DFT results

4H-SiC in No. 186, complex formed by a C-site vacancy and substitutional O on the C site, most stable geometry for each charge state
functional: HSE
remark: not checked against measurements
defect relaxation volume for q = 0: -1.7 Å³
rate of change of formation energy with (001) in-plane biaxial tensile strain at charge 0: 248 meV/%
dE_f/dε for uniaxial stress ∥ [100] (ε > 0 in tension, q = 0, min. over orientations): -69 meV/%
strain derivative of the defect formation energy for uniaxial stress along [100] (tensile strain positive), charge state 0, maximum over defect orientations: 182 meV/%

trigonal Pd2Al3 in No. 164, off-center O on the Pd site
functional: r²SCAN
defect relaxation volume (180-site supercell): -1.1 Å³
separation between the defect atom and its nearest Al neighbour: 1.78 Å
off-centre displacement of the O defect atom from its site: 1.25 Å
Bader net charge of the oxygen atom forming the defect: -1.83 e

monoclinic Ga2O3, complex formed by an O interstitial and substitutional Ge on the Ga site, most stable geometry for each charge state
functional: HSE
remark: not checked against measurements
relaxation volume for q = +1, E_F at the VBM: 7.1 Å³
relaxation volume ΔV_rel of the +1 charge state, Fermi energy at the conduction band edge: 14.5 Å³
rate of change of the formation energy with equibiaxial tensile strain in (001), charge +1, Fermi level at the top of the valence band: -119 meV/%
strain derivative of the defect formation energy under uniaxial tension along [100], charge state +1, Fermi level at the VBM: 22 meV/%

Si, complex formed by a Si interstitial and a substitutional As dopant, most stable geometry for each charge state
functional: r²SCAN
remark: the pair may not be bound
relaxation volume for q = +3, E_F at the VBM: 15.8 Å³
relaxation volume ΔV_rel of the +3 charge state, Fermi energy at the conduction band edge: 7.3 Å³
minimum dE_f/dε over defect orientations for biaxial tensile strain in the (001) plane, q = +3, E_F at the VBM: -127 meV/%
largest (most positive) strain derivative of the formation energy among defect orientations, (001) biaxial tension, charge state +3, Fermi level at the valence band maximum: -107 meV/%
rate of change of the formation energy with uniaxial-stress tensile strain along [110], q = +3, Fermi energy at the valence band edge, lowest value over orientations: -60 meV/%
maximum strain derivative of the defect formation energy over orientations, uniaxial tension along [110], charge state +3, Fermi level at the VBM: -45 meV/%

cubic Y2O3 in Ia-3, Si on Y's site next to a vacancy of O, in its lowest form at each charge
functional: DD-r²SCAN
remark: not checked against measurements
relaxation volume for q = +2, E_F at the VBM: -13.1 Å³
relaxation volume ΔV_rel of the +2 charge state, Fermi energy at the conduction band edge: -3.7 Å³

tetragonal W5Si3 in No. 140, Si-on-W antisite, Wyckoff multiplicity 4, site symmetry -42m
functional: r²SCAN
defect relaxation volume (128-site supercell): -1.8 Å³
Bader net charge of the silicon atom in the antisite defect: -0.04 e

tetragonal Pt2Si in No. 139, Pt-on-Si antisite
functional: r²SCAN
defect relaxation volume (96-site supercell): 7.8 Å³
Bader net charge of the platinum atom in the antisite defect: -0.13 e

cubic Au in No. 225, interstitial H, most stable position, H coordination: 4 Au
functional: r²SCAN
remark: rough, from a coarse k-mesh
defect relaxation volume: 4.0 Å³

θ-Al2O3 in C2/m, interstitial Cu, in the lowest form on its migration path
functional: HSE
remark: not checked against measurements
relaxation volume for q = +1, E_F at the VBM: 11.9 Å³
relaxation volume ΔV_rel of the +1 charge state, Fermi energy at the conduction band edge: 19.2 Å³

tetragonal Al3Hf in No. 139, Al-site vacancy, Wyckoff multiplicity 2, site symmetry 4/mmm, D0_22 structure
functional: r²SCAN
defect relaxation volume (108-site supercell): -2.1 Å³

Ru in P63/mmc, interstitial Br, most stable site, Br next to 4 Ru
functional: r²SCAN
remark: rough, from a coarse k-mesh
defect relaxation volume: 27.2 Å³

zinc-blende GaP in F-43m, interstitial O, in the lowest form on its migration path
functional: HSE
remark: not checked against measurements
defect relaxation volume for q = 0: 12.7 Å³